DFT results

1. zinc-blende BN, boron vacancy complexed with nitrogen-site carbon (V_B–C_N), charge 0, spin 1, about C3v symmetry, nucleus: N with 3 B at 1.53 Å, with the most spin, mean of 3 alike: hybrid DFT (HSE06) a_iso(¹⁴N) 25.4 MHz, dipolar hyperfine coupling T of ¹⁴N (A∥ = A_iso + 2T) 15.1 MHz, ¹⁴N NQCC 2.22 MHz, electric field gradient asymmetry parameter 0.02, integrated spin magnetization in the atom's Voronoi volume 0.566 electrons, s-orbital spin population in the atom's PAW sphere 0.025 electrons
2. hexagonal La2O3 (P-3m1), oxygen-site nitrogen complexed with oxygen-site nitrogen (N_O–N_O), charge +3, spin 1/2, on the O site with 4 La at a mean 2.39 Å and the O site with 4 La at a mean 2.39 Å, about Ci symmetry, nucleus: N with 1 N at 1.18 Å and 4 La at 2.58 to 2.99 Å, part of the defect and with the most spin, mean of 2 alike: hybrid DFT (HSE06) a_iso(¹⁴N) 6.43 MHz, dipolar hyperfine coupling T of ¹⁴N (A∥ = A_iso + 2T) 22.6 MHz, ¹⁴N NQCC 5.03 MHz, electric field gradient asymmetry parameter 0.01, integrated spin magnetization in the atom's Voronoi volume 0.415 electrons, s-orbital spin population in the atom's PAW sphere 0.007 electrons
3. wurtzite AlN (P63mc), Zr on Al's site next to interstitial N, charge -1, spin 1/2, about C1 symmetry, nucleus: N with 4 Al at 1.82 to 1.96 Å, 4.5 Å from the atom with the most spin: hybrid DFT (HSE06) (remark: this charge is never the stable one) a_iso(¹⁴N) 15.5 MHz, dipolar hyperfine coupling T of ¹⁴N (A∥ = A_iso + 2T) 3.07 MHz, ¹⁴N NQCC -0.83 MHz, electric field gradient asymmetry parameter 0.82, integrated spin magnetization in the atom's Voronoi volume 0.059 electrons, s-orbital spin population in the atom's PAW sphere 0.006 electrons
4. cubic In2O3, oxygen-site nitrogen complexed with indium-site aluminum (N_O–Al_In), charge 0, spin 1/2, on the In site with 6 O at a mean 2.18 Å, about C1 symmetry, nucleus: N with 1 Al at 2.01 Å and 3 In at 2.16 to 2.47 Å, part of the defect and with the most spin: PBEsol on HSE06 geometries a_iso(¹⁴N) 19.1 MHz, dipolar hyperfine coupling T of ¹⁴N (A∥ = A_iso + 2T) 31.5 MHz, ¹⁴N NQCC 4.75 MHz, integrated spin magnetization in the atom's Voronoi volume 0.725 electrons
5. β-Ga2O3 (C2/m), N on O's site next to interstitial Ga, charge +1, spin 1/2, on the O site with 3 Ga at a mean 1.87 Å, about Cs symmetry, nucleus: N with 4 Ga at 1.87 to 1.98 Å, part of the defect, 1.96 Å from the atom with the most spin: PBEsol on HSE06 geometries (remark: this charge is never the stable one) a_iso(¹⁴N) 1.40 MHz, dipolar hyperfine coupling T of ¹⁴N (A∥ = A_iso + 2T) 0.18 MHz, ¹⁴N NQCC -1.25 MHz, integrated spin magnetization in the atom's Voronoi volume 0.001 electrons
6. MgO (Fm-3m), N on O's site next to N on O's site, charge +3, spin 1/2, about C2v symmetry, nucleus: N with 1 N at 1.19 Å and 4 Mg at 1.98 to 2.51 Å, part of the defect, 1.19 Å from the atom with the most spin: hybrid DFT (HSE06) a_iso(¹⁴N) 7.21 MHz, dipolar hyperfine coupling T of ¹⁴N (A∥ = A_iso + 2T) 25.3 MHz, ¹⁴N NQCC 6.30 MHz, electric field gradient asymmetry parameter 0.31, integrated spin magnetization in the atom's Voronoi volume 0.386 electrons, s-orbital spin population in the atom's PAW sphere 0.007 electrons
7. sinoite (Si2N2O), silicon-site cobalt (Co_Si), charge -2, spin 3/2, about C1 symmetry, nucleus: N with 2 Si at 1.65 Å and 1 Co at 1.96 Å, 1.96 Å from the atom with the most spin, the lower in isotropic coupling's size of 2 such: r²SCAN on HSE06 geometries (remark: in a test radical the isotropic part was over 25% off the all-electron value) a_iso(¹⁴N) 5.76 MHz, dipolar hyperfine coupling T of ¹⁴N (A∥ = A_iso + 2T) 0.89 MHz
8. HfZrO4 (Pc), Ga on Hf's site next to N on O's site, polar orthorhombic phase, Hf and Zr in alternate (001) planes, charge +1, spin 1/2, on the O site with 2 Hf and 1 Zr at a mean 2.11 Å, about C1 symmetry, nucleus: N with 1 O at 1.38 Å, 1 Ga at 1.92 Å and 1 Zr at 2.40 Å, part of the defect and with the most spin: hybrid DFT (HSE06) a_iso(¹⁴N) 36.1 MHz, dipolar hyperfine coupling T of ¹⁴N (A∥ = A_iso + 2T) 41.4 MHz, ¹⁴N NQCC -5.35 MHz, electric field gradient asymmetry parameter 0.70, integrated spin magnetization in the atom's Voronoi volume 0.795 electrons, s-orbital spin population in the atom's PAW sphere 0.023 electrons
9. beta-Si3N4 (P63/m), Os on Si's site, charge +1, spin 1/2, about Cs symmetry, nucleus: N with 2 Si at 1.74 to 1.76 Å and 1 Os at 1.84 Å, 1.84 Å from the atom with the most spin: hybrid DFT (HSE06) a_iso(¹⁴N) -1.64 MHz, dipolar hyperfine coupling T of ¹⁴N (A∥ = A_iso + 2T) 0.73 MHz, ¹⁴N NQCC 1.28 MHz, electric field gradient asymmetry parameter 0.27, integrated spin magnetization in the atom's Voronoi volume 0.007 electrons, s-orbital spin population in the atom's PAW sphere -0.001 electrons
10. GaN, gallium-site silver (Ag_Ga), charge -1, spin 1/2, about C3v symmetry, nucleus: N with 4 Ga at 1.94 to 1.96 Å, 3.04 Å from the atom with the most spin, mean of 3 alike: PBEsol on HSE06 geometries a_iso(¹⁴N) 2.99 MHz, dipolar hyperfine coupling T of ¹⁴N (A∥ = A_iso + 2T) 1.23 MHz, ¹⁴N NQCC 0.09 MHz, integrated spin magnetization in the atom's Voronoi volume 0.023 electrons